Compound  Functional  Remark  Result
single Cu adatom on bare C54-TiSi2(001)  r2SCAN+rVV10  a lower site may have been missed; the thin slab distorts; the surface is metastable, as it has a lower form  d_min(adatom–Si) at the saddle point of the lowest-energy hopping path 2.22 Å; adatom height at the transition state of the easiest hop, relative to the clean surface's outermost atom 1.41 Å; Bader charge at the transition state of the lowest-barrier hop -0.48 e; magnitude of the adatom's Hirshfeld magnetic moment (spin only) at the easiest hop's transition state 0.00 Bohr magnetons
a single S adatom on bare NiSi(010), in the setting Pnma, whose b is the shortest axis  r2SCAN+rVV10  probably depends on the cell's size; the thin slab distorts; the surface is metastable, as it has a lower form  shortest distance to an Si atom at the most stable adsorption site 2.21 Å; Δz from the clean surface's topmost atom, at the most stable binding site 1.39 Å; Bader charge in the ground-state adsorption site -1.16 e; absolute value of the Hirshfeld-projected spin moment on the adatom, most stable site 0.00 Bohr magnetons